Computed values

Formula  Symmetry  System  Functional  Remark  Result
tetragonal Hf1 Nb3 O8  I-42m, tetragonal  -  DFT-PBEsol  doubtful  electronic density of states near the Fermi level (within about 0.4 eV) 0.766 states/eV per atom
tetragonal Au8 Mg3 Pd1  P-4m2, tetragonal  cell parameters taken from Mg3PdCu8  revPBE  -  electronic density of states near the Fermi level (within about 0.4 eV) 0.244 states/eV per atom
spinel copper cobaltite  -  biaxially strained by -0.8% in the (001) plane  DFT-PBE  doubtful  electronic density of states near the Fermi level (within about 0.4 eV) 0.617 states/eV per atom; spin polarization ratio near the Fermi energy -44.20 %
hexagonal Al1 C2 Nb3  P6_3/mmc, hexagonal  -  DFT (LDA)  -  electronic density of states near the Fermi level (within about 0.4 eV) 0.291 states/eV per atom
τ-Zr2Co21B6  -  -  DFT (LDA)  -  electronic density of states near the Fermi level (within about 0.4 eV) 1.185 states/eV per atom; spin polarization ratio near the Fermi energy -38.02 %; largest on-site spin moment 1.517 Bohr magnetons
orthorhombic Ni6 Pt3 Ta1 Ti2  Pmm2, orthorhombic  -  DFT-r2SCAN  -  electronic density of states near the Fermi level (within about 0.4 eV) 0.562 states/eV per atom
rhombohedral C4 Ti5 W3  R3m, rhombohedral  -  vdW-DF-cx  -  electronic density of states near the Fermi level (within about 0.4 eV) 0.667 states/eV per atom
WMo2ReS8  Pmm2  -  GFN1-xTB (tight binding)  doubtful: the average over energy may be far from the value at the Fermi level itself, and can even change the other way  electronic density of states near the Fermi level (within about 0.4 eV) 0.233 states/eV per atom
TiNbVN3  P-6m2  P-6m2 order with 0% unlike pairs  DFT-PBEsol  -  electronic density of states near the Fermi level (within about 0.4 eV) 0.453 states/eV per atom
FeCoO2  P3m1  -  optB86b-vdW  -  electronic density of states near the Fermi level (within about 0.4 eV) 1.101 states/eV per atom; spin polarization ratio near the Fermi energy -64.07 %; largest on-site spin moment 3.607 Bohr magnetons
monoclinic Hf1 Mo2 N6 W3  C2/m, monoclinic  biaxially strained by -3.6% in the (001) plane  DFT-PBE  -  electronic density of states near the Fermi level (within about 0.4 eV) 0.382 states/eV per atom; energy difference ΔE with respect to the unstrained lattice 64.04 meV/atom; ⟨σ∥⟩ (tension positive) -28.24 GPa
orthorhombic trinickel boride  Pnma, orthorhombic  at 6 GPa  DFT (LDA)  -  electronic density of states near the Fermi level (within about 0.4 eV) 0.801 states/eV per atom